Calculated properties

* cubic ScTiPdPt in No. 216: r²SCAN DOS(EF) (with SOC) 1.02 per eV per atom
* Tl3PaPu2Te6 in C2/m: r²SCAN+rVV10 DOS(EF) (with SOC) 0.77 per eV per atom
* hexagonal SrIn₄Sn in No. 191: r²SCAN DOS(EF) (with SOC) 0.38 per eV per atom
* hexagonal Re₆RhPt in No. 187: r²SCAN DOS(EF) (with SOC) 0.51 per eV per atom